DFT results

According to HISS, interstitial O near the interface of amorphous HfO2 on amorphous In3GaZn2O8 (5.1 Å into the amorphous HfO2 from interface 1, bonded to 2 Hf + 1 O at charge 0, bonded to 3 Hf at charge -2) (remark: one site in one model; the same calculation in HSE06 missed its lab check) has a thermodynamic transition level ε(0/-2) relative to the valence band maximum of amorphous In3GaZn2O8 of 1.60 eV.